compound  symmetry  system  functional  remark  result
F4 K1 Mn1  P21/c  K_i× center, 24-atom cell  DFT (PBEsol)  -  M_tot per cell 17 μB; maximum local spin moment 3.631 μB
alpha-Ga2O3  R-3c  Au substituting for Ga, 6.25% Au  r2SCAN+D3(BJ)-ATM  -  M_tot per cell 2 μB; maximum local spin moment 0.906 μB
Al2 Cl8 V1  C2/c  neutral vanadium-on-aluminum antisite, 44-atom cell  rVV10  -  M_tot per cell 14 μB; maximum local spin moment 2.551 μB
Al4 B1 Ga3 N8  Cm  Vac_Al× center (site 2 of 3), 32-atom cell  TASK  doubtful: the moment doesn't fit the electron count, so bands are partly filled on this k-mesh  M_tot per cell 1.997 μB; maximum local spin moment 0.509 μB
Fe1 Pt14 Ta1  P4/mmm  Vac_Pt× center (site 3 of 5), 32-atom cell  HISS  doubtful  M_tot per cell 17.3 μB
MgVO3  Cmcm  Ni substituting for V, 25% Ni  LDA+U  doubtful: the moment doesn't fit the electron count, so bands are partly filled on this k-mesh  M_tot per cell 4.159 μB; maximum local spin moment 1.777 μB
high-pressure clinoenstatite (MgSiO3)  C2/c  Fe_Si center, 8.33% Fe  DFT (r2SCAN)  doubtful: the cell isn't fully relaxed  M_tot per cell 4 μB; maximum local spin moment 3.048 μB
As1 Mg8 O2 S5  Cc  middle pair  r2SCAN+D3(BJ)-ATM  -  M_tot per cell 2 μB; maximum local spin moment 0.469 μB; pairwise interaction energy ΔE_int (positive = repulsive) -0.120 eV